ωB97X-D3(BJ) predicts that gaseous SnF2Cl2⁺ (doublet, cation of: dichlorodifluorotin) has a zero-point energy of 0.174 eV, a lowest harmonic wavenumber of 85 cm-1 and a highest harmonic wavenumber of 742 cm-1.

r2SCAN+rVV10 predicts that Cu_3 adsorbed on Si(100)-(2×1) with every dimer terminated as NH₂–Si–Si–H and all NH₂ ends on the same side of the row (lowest-energy structure found, unreacted with the surface) (remark: this method missed its lab check; may include a change of the surface itself; an atom lies within the surface; rests on an intact structure that is metastable against reacting with the surface; the flat form may be barely stable, or a saddle) has an energy per atom relative to the bulk metal of 1.25 eV and a binding energy per atom against free atoms (positive if bound) of 2.89 eV.

PBE0-D3(BJ)//ωB97X-D3(BJ) gives the reaction SiBr₃(g) + e⁻ → SiBr₂⁻(g) + Br(g) (remark: not checked against measurements) a thermochemical threshold energy at 0 K of 0.81 eV.

ωB97M-V//ωB97X-D3(BJ) predicts that the reaction WF₃Cl₂(g) + e⁻ → WF₂Cl₂⁻(g) + F(g) (remark: not checked against measurements) has a thermochemical threshold energy at 0 K of 2.14 eV.

optB88-vdW//rev-vdW-DF2 gives MoCl₅* on H-precovered Mo(321), 10.8 H nm⁻² (in-plane cell area 1.11 nm²) (remark: the same calculation in rev-vdW-DF2 missed its lab check on clean surfaces; the layer rearranges into a higher form than its reference, and a lower one may exist; it may split as it lands) an adsorption energy (negative if bound) of -4.65 eV.

LDA on rescaled PBEsol geometries predicts that a (223)-oriented surface of cobalt disilicide (CoSi₂) (fluorite structure, unreconstructed, stoichiometric, vicinal to (111), terraces terminated by a complete Si-Co-Si trilayer, second most stable edge termination in PBEsol at mid-range chemical potentials, lowest-coordinated atom 5-fold Si) (remark: not checked against measurements) has a work function of 5.11 eV.

rev-vdW-DF2 predicts that the reaction CH2CO* → CH2* + CO* on W(110) has a C-C distance in the transition state (breaking bond) of 1.86 Å, a magnitude of the transition state's imaginary frequency (rigid slab) of 331 cm-1, a net Bader charge on the adsorbate in the transition state of -1.36 e and a zero-point correction to the forward barrier of -0.09 eV.

LAK on r2SCAN geometries gives an In atom (neighbours O at 2.06, 2.12, 2.17, 2.19, 2.30 and 2.45 Å; nearest metal In at 3.16 Å; 5.32 Å from the defect) at an O vacancy (charge +1; the missing O was bonded to 2 In and 1 Ga; nearest metals In at 2.0 Å, Ga at 3.1 Å, In at 3.1 Å, Ga at 3.2 Å and Ga at 3.2 Å) in a-InGaO (In:Ga = 1:1) (remark: a learned potential made the glass; this form is never the stable one in HSE06) a net s spin on the atom (in its PAW sphere) of 0.002 electrons, a net p spin on the atom (in its PAW sphere) of 0.000 electrons and a net d spin on the atom (in its PAW sphere) of 0.000 electrons.

r2SCAN on r2SCAN+rVV10 geometries gives the reaction Al-N + H2O → Al-OH + H-N of one molecule with one Al-N bond in Al₃O₃N in the amorphous state (local environment of one typical 1.82 Å bond: 2 O and 2 N around the attacked Al, 4 Al around the leaving N, whose remaining bonds make 106°, 115° and 127° with that bond) (remark: barely checked against measurements; a learned potential made the glass; other bonds change too; probably about 0.2 eV too low, to judge by coupled cluster on molecules; the search is unsure in glasses with a metal; includes the molecule's move from another atom, where it may react more easily; the attacked bond doesn't fully break) an activation barrier (from the molecule's lowest state beside the bond) of 1.50 eV.

r2SCAN gives an In atom (with a share of the trapped electrons; neighbours O at 2.11, 2.17, 2.20 and 2.21 Å; nearest metal In at 2.86 Å; 3.76 Å from the defect) at an O vacancy holding one H (charge -1; as H on metal; the missing O was bonded to 1 In and 2 Ga; nearest metals Ga at 1.9 Å, In at 2.0 Å, Ga at 2.7 Å, Zn at 3.1 Å and Zn at 3.3 Å) in amorphous 2:1:1 indium-gallium-zinc oxide (remark: such values missed their lab check, which had only other elements; a learned potential made the glass; it may ionize in a larger cell; metals trap two of the electrons, and in HSE06 such forms are almost never as stable as charge +1; the sign means little, as η is near 1) a quadrupole coupling C_Q of ¹¹⁵In of 249 MHz and a field-gradient asymmetry η of 0.85.

transition-state theory on rev-vdW-DF2//r2SCAN+rVV10 predicts that the reaction [C6H5S]* + Ru(tmm)(CO)3 → [C6H5S]Ru(tmm)(CO)2* + CO (Ru(tmm)(CO)3 = tricarbonyl(trimethylenemethane)ruthenium) at a full inhibitor layer of benzenethiol (bound by PhSH + NH2* → C6H5S* + NH3; 3.4 per nm²), less one molecule per cell, on amorphous Si3N4 with 4.3 NH2 and 4.3 NH per nm² (1.16 nm² cell, gas at 10 Pa) (remark: not checked against measurements; its edge-sharing tetrahedra may be unusually reactive; no saddle was found; one patch of a glass that a learned potential made; the products lie above the transition state; the slab has a lower form; with estimated vibrations) has a log10 of the reaction probability per collision (250 °C) of -20.5.

HISS gives the point defect V_Ga in beta-gallium oxide (Ga site in a shell of 4 O, mean radius 1.84 Å, charge states +2 and +1 with net moments of 3 μB and 2 μB respectively) (remark: the same atoms are lower as another defect; the spin is unsure; the host also self-traps holes; such barriers missed their lab check, and real ones can be far lower) a classical capture barrier from the configuration-coordinate curves (hole capture at charge +1) of 0.05 eV and a Marcus capture barrier (hole capture at charge +1) of 0.07 eV.

RPBE + dilute-defect thermodynamics predicts that AuAl in P21/m (0.2 at.% excess Au, cell with β = 92°) (remark: the same calculation in r2SCAN missed its lab check on diffusion in compounds; a lower path may exist) has an effective activation energy at 300 °C of diffusion by the Au vacancy, formation plus migration (across (100)) of 2.29 eV, an effective activation energy at 300 °C of diffusion by the Al antisite-vacancy pair, formation plus migration (across (100)) of 3.97 eV, an effective activation energy at 300 °C of diffusion by the Au antisite-vacancy pair, formation plus migration (across (100)) of 0.83 eV, an effective activation energy at 300 °C of diffusion by the divacancy, formation plus migration (across (100)) of 1.95 eV and an effective activation energy at 300 °C of diffusion by the Al interstitial, formation plus migration (across (100)) of 2.69 eV.

optB88-vdW//rev-vdW-DF2 gives *Rh(C₂H₅)F₅ → *Rh(C₂H₄)F₅ + *H over Rh(111) (remark: this method puts whole depositions too far uphill) a reaction energy (each species adsorbed separately) of -0.25 eV.

DD-r2SCAN predicts that the point defect Rhᵢ in 4H-silicon carbide in P6₃mc (total magnetic moment 2 μB for q = +1 and 1 μB for q = 0, metastable configuration at q = 0) (remark: the spin is unsure; such values missed their lab check) has a relaxation energy (charge +1, from the geometry of charge 0) of 0.85 eV and a relaxation energy (charge 0, from the geometry of charge +1) of 1.30 eV.

r2SCAN ΔSCF on r2SCAN+rVV10 geometries predicts that fluorinated anatase TiO2(101), with 5.2 terminal F and 5.2 bridging F per nm² (remark: its lab check passed, but had no case like this; its calibration, in a metal, may not carry over) has a core-level Ti 2p3/2 binding energy (interior line, about 8 Å deep, from the vacuum level, calibrated to one measured line) of 465.16 eV.

r2SCAN predicts that an O atom (bonded to 1 Ga and 3 Zn; 2.95 Å from the defect) at interstitial H (charge -1; as H on metal; nearest metals Zn at 1.6 Å, Zn at 1.9 Å, Ga at 2.2 Å, Ga at 3.0 Å and Ga at 3.1 Å) in amorphous Ga-Zn oxide (Ga:Zn = 1:1) (remark: not checked against measurements; a learned potential made the glass; usually not the lowest form at this charge; without the cell's charged background, about 0.2 eV higher per unit of positive charge; with the core hole its sign may differ) has an initial-state O 1s binding-energy shift (relative to its element's mean in the defect-free film) of 0.20 eV and an initial-state O 1s binding-energy shift (relative to the same atom without the defect) of 0.01 eV.

ωB97M-V//ωB97X-D3(BJ) gives the reactant adduct in the vapor-phase protolysis step BCl₃ + NH₃ → BCl₂NH₂ + HCl (spin-zero state) (remark: not checked against measurements) an enthalpy at 298 K relative to the separated reactants of -101.5 kJ/mol.

HSE06//r2SCAN+rVV10 predicts that the reaction O(surface) + 1/2 S2(g) → S(surface) + 1/2 O2(g) on initially bare amorphous InGaZnO4, after replacing 3.4 O per nm² by S (1.16 nm² cell) (remark: not checked against measurements; one patch of a glass that a learned potential made) has a mean reaction energy (from zero up to this coverage) of 0.42 eV.

r2SCAN+rVV10//rev-vdW-DF2 predicts that an adlayer of Cp on Si-terminated hexagonal MoSi2(10-11) (1.07 nm² cell) (remark: not checked against measurements; the surface itself rearranges) has a mean formation energy per adsorbate (4.7 per nm², against CH4(g) and H2(g)) of 6.56 eV.

r2SCAN+rVV10 predicts that wurtzite GaN with 33.3% Sc on the cation sublattice ((0001) thin film under -2% biaxial strain, one quasirandom Ga₃₂Sc₁₆N₄₈ supercell) (remark: the same calculation in HSE06 missed its lab check) has a computed band gap (counting any defect levels) of 3.12 eV.

r2SCAN+rVV10 predicts that Gd-doped layered hexagonal Ga₀.₇₅Sc₀.₂₅N (4.17% of cation sites, layers held flat) (σ = 0, single SQS configuration, Ga₃₄Sc₁₂Gd₂N₄₈) (remark: not checked against measurements) has a lattice constant a of 3.445 Å and a lattice constant c of 4.601 Å.

r2SCAN+rVV10 gives H2O adsorbed on a full inhibitor layer of aniline (bound by aniline + OH* → C6H6N* + H2O; 2.3 per nm²) on hydroxylated m-ZrO₂(-111) with 4.5 × 10¹⁴ bridging OH/cm² (A = 1.33 nm² per cell) a shortest distance from the molecule's O to the surface's Zr of 2.33 Å, a shortest distance from the molecule's O to the surface's H of 2.11 Å, a shortest distance from the molecule's H to the surface's O of 2.19 Å and a net Bader charge of the adsorbed molecule of 0.01 e.

ωB97X-D3(BJ) gives gaseous Nb(O)H3⁻ (doublet, anion of: trihydridooxoniobium) a largest H-Nb-O angle of 117 degrees.

r2SCAN gives interstitial Si in amorphous W₂N (relaxation started from the biggest holes in the network, averaged over sites) (remark: a learned potential made the glass) a Bader charge of Si (at the easiest hop's saddle) of 1.13 e, a Bader volume of Si (at the easiest hop's saddle) of 10.5 Å³, a magnetic moment of Si (at the easiest hop's saddle) of 0.0 μB and a distance from Si to its nearest atom (at the easiest hop's saddle) of 1.88 Å.

r2SCAN predicts that the substitutional-interstitial Mn-O pair (Mn on the Al site) in aluminum (Al) in Fm-3m (supercell of 108 sites, d_pair = 2.06 Å, no host neighbors in common, CN(O–Al) = 3) has a magnetic moment of Mn of 3.46 μB and a magnetic moment of O of 0.01 μB.

PBEsol predicts that randomly placed N atoms on C sites in TaC in Fm-3m (2.9 per 100 lattice sites, or 6% of the C sites) has a density of states at the Fermi level of 0.32 states/(eV atom).

PBE0-D3(BJ)//ωB97X-D3(BJ) predicts that dissociative ionization of gaseous PO₂Cl into PO₂ + Cl⁺ + 2 e⁻ by electron impact (remark: not checked against measurements) has a thermochemical threshold energy at 0 K of 16.45 eV.

r2SCAN predicts that a Ga atom (bonded to 4 O; 3.94 Å from the defect) at interstitial H (charge +1; as a hydroxyl; nearest metals Ga at 2.5 Å, Ga at 2.5 Å, Zn at 2.6 Å, Zn at 2.9 Å and Ga at 3.1 Å) in a-GaZnO (Ga:Zn = 5:1) (remark: not checked against measurements; a learned potential made the glass; without the cell's charged background, about 0.2 eV higher per unit of positive charge; with the core hole its sign may differ) has an initial-state Ga 1s binding-energy shift (relative to its element's mean in the defect-free film) of 0.28 eV and an initial-state Ga 1s binding-energy shift (relative to the same atom without the defect) of 0.08 eV.

PBEsol ΔSCF on r2SCAN geometries predicts that the (Hᵢ–Oᵢ) defect complex in α-quartz silica (charge -1, atom: O with 2 Si at 1.58 to 1.72 Å, part of the defect) (remark: such values missed their lab check) has a core-level O 1s binding-energy shift (relative to the perfect crystal) of -2.55 eV.

LAK on r2SCAN geometries gives germanium-doped GaAs (F-43m) with a dopant concentration of 3.4×10²⁰ atoms/cm³ (1.56% of the gallium replaced) (periodic dopants in the neutral charge state, lattice vectors of the r2SCAN-relaxed undoped host, spin-orbit effects omitted) (remark: not checked against measurements; the sampled k-points may miss some valleys) a Fermi level above the conduction band edge (undoped host with as many electrons in jellium) of 0.479 eV.

ωB97M-V/C-PCM//B3LYP-D4 predicts that Si–Br bond cleavage in SiH₃-Br by F⁻ in aqueous solution (with 3 extra explicit water molecules and 1 M etchant, via an associative route) (remark: this method missed its lab check; the change with temperature is unreliable; rough, as its top isn't a saddle) has a log10 of the Eyring rate per bond in s⁻¹ (80 °C, 1 mol/L of etchant) of 6.7.